Simulation summary

With r²SCAN, we obtain for K2PtTe3O12 (No. 166) an average Bader volume per K atom of 22.3 Å^3, an average Bader volume per Pt atom of 12.5 Å^3, an average Bader volume per Te atom of 8.5 Å^3 and an average Bader volume per O atom of 14.4 Å^3.
Calculations on BaSrMgAl (F-43m) with r²SCAN yield an average Bader volume per Ba atom of 32.3 Å^3, an average Bader volume per Sr atom of 24.1 Å^3, an average Bader volume per Mg atom of 37.0 Å^3 and an average Bader volume per Al atom of 49.8 Å^3.
Calculations on Fr4CmO4 (No. 12) with r2SCAN+rVV10 yield an average Bader volume per Fr atom of 37.7 Å^3, an average Bader volume of Cm of 17.0 Å^3 and an average Bader volume per O atom of 16.1 Å^3.
With r²SCAN, we obtain for SrLaScO4 (No. 107) an average Bader volume per Sr atom of 16.9 Å^3, an average Bader volume per La atom of 19.2 Å^3, an average Bader volume per Sc atom of 7.8 Å^3 and an average Bader volume per O atom of 14.6 Å^3.